First-principles data

| formula | space group | theory | G_VRH [GPa] | Young's modulus (Voigt–Reuss–Hill average) [GPa] | elastic stiffness constant C11 [GPa] | elastic stiffness constant C12 [GPa] | elastic stiffness constant C13 [GPa] | elastic stiffness constant C33 [GPa] |
|---|---|---|---|---|---|---|---|---|
| ordered In0.375Ga0.625P0.75As0.25 | #160 | PET-OMAD-S (machine-learned potential) | 34.60 | 88.74 | 118.5 | 43.97 | 38.01 | 135.8 |
| Sc2Rh4Pd2B | I4/mmm | MACE-MPA-0 (machine-learned potential) | 65.65 | 174.9 | 278.2 | 110.0 | 137.4 | 236.4 |